Simulation summary

compound & symmetry & case & method & remark & result \\
\hline
LiRuZn2 & Fm-3m & neutral V_{Zn} defect, 32-atom cell, chemical potentials of the pure elements & GGA-PBEsol & doubtful: it includes the strain energy of another functional's geometry & ΔEf 2.58 eV \\
MoSeTe & P6_3mc & 2D slab, 3-layer slab & r²SCAN+rVV10 & doubtful & ionization potential (IP) 5.75 eV \\